Computed values

We ran r2SCAN on Bi$_{3}$Ba$_{2}$ in Immm, No. 71 ((001) biaxial strain, ε = +1%) and found that its density of states within about 0.2 eV of the Fermi level is 0.450 states/eV per atom, its energy relative to the unstrained cell is 2.024 meV/atom and its mean in-plane stress, positive in tension is 0.790 GPa.
We ran HSE06 on KAgPtF6 in P312 and found that its calculated smallest direct gap is 4.174 eV.
When Al$_{4}$CuNi$_{3}$ in P4/mmm, No. 123 is calculated with PBEsol, the elastic constant C33 is 197.3 GPa, the elastic constant C44 is 121.2 GPa, the Poisson's ratio (Hill average) is 0.310, the longitudinal speed of sound in a polycrystal is 6.527 km/s, the transverse speed of sound in a polycrystal is 3.425 km/s and the elastic Debye temperature is 498.2 K.
We ran r2SCAN on PbO$_{2}$ in Pnma, No. 62 and found that its lowest optical phonon at the zone centre (negative if imaginary) is 52.37 cm⁻¹.
We ran PET-MAD-S 1.6 (machine-learned potential) on Ti$_{2}$MgO$_{4}$ in Fd-3m, No. 227 and found that its lowest optical phonon at the zone centre (negative if imaginary) is 145.2 cm⁻¹.
When Sr$_{2}$LiNSe in P4/mmm, No. 123 is calculated with RPA@r2SCAN, the formation energy is -1.3 eV/atom.
When WZr$_{4}$ in I4/m, No. 87 is calculated with PBEsol, the bulk modulus is 106 GPa.
We ran AM05 on VMgO$_{3}$ in Cmcm, No. 63 (-1% [001] uniaxial strain) and found that its net magnetic moment is 0.2 μB/atom.